Computed values

## GaO$_{5}$SrTa [No. 15]
hybrid DFT (HSE06) results
remark: doubtful: it includes the strain energy of another functional's geometry
E$_{form}$: -2.8 eV/atom

## KPb$_{2}$RbS$_{3}$ [No. 8]
WC results
electron effective mass: 0.77 mₑ

## MgZrN2 [R-3m]
B1WC results
computed E$_{g}$ (direct): 3.259 eV

## OS$_{7}$Ti$_{4}$ [No. 1]
MACE-MPA-0 (machine-learned potential) results
remark: doubtful
average volume per atom: 21 A^3/atom